First-principles data

hydroxylated m-HfO2(-111) (terminal OH: 2.3 nm⁻², bridging OH: 2.3 nm⁻²) with 3.1 nm⁻² Cl replacing OH, recoil ejection of HfCl from the surface, Hf at z_top − 2.51 Å (z_top = highest atom), HfCl kicked as one unit along the outward normal with its shared ligands, bonded to the surface via 6 Hf-O, 1 Hf-Cl and 1 Cl-Hf, A = 1.31 nm², T = 0 K
functional: r2SCAN
mean d_Hf-O to the surface prior to the kick: 2.13 Å
pre-kick Hf-Cl surface-attachment bond length: 3.45 Å
pre-kick Cl-Hf surface-attachment bond length: 2.54 Å
Hf–Cl distance inside the group before the recoil kick: 2.64 Å
initial net Bader charge of the group: 1.92 e
QTAIM charge of the kicked Hf atom prior to the kick: 2.60 e